Formula, Case, Method, Remark, Isotropic hf interaction constant a of ⁶⁹Ga [MHz], Dipolar hyperfine coupling T(⁶⁹Ga) (A∥ = A_iso + 2T) [MHz]
hexagonal GaN, "gallium–nitrogen divacancy (VGa–VN), charge -1, spin 1/2, about C1 symmetry, nucleus: Ga with 4 N at 1.95 Å, 3.49 Å from the atom with the most spin", PBEsol on HSE06 geometries, the isotropic part lacks core polarization, -8.49, 0.43